Calculated properties

B3LYP-D4/C-PCM run on 2nd intermediate of Al-Sb scission in AlSb wet etching (etchant H3PO4, water solvent, cluster model Al(OH)2(H2O)-SbH2), 3 further explicit waters, etchant at 1 mol/L, a path on which the metal first binds the new group; at this point: with the bond broken and a new group other than water on the metal finished: interatomic distance r(Al-Sb) for the bond to the departing group = 4.279 angstrom
B3LYP-D4/C-PCM run on first TS on the Al–Sb cleavage pathway for water attack on the AlSb model cluster Al(OH)2(H2O)-SbH2 in aqueous solution, 3 further explicit waters, in pure water, hydrolysis; at this point: Al-Sb breaks finished: interatomic distance r(Al-Sb) for the bond to the departing group = 3.505 angstrom, imaginary frequency magnitude = 102 1/cm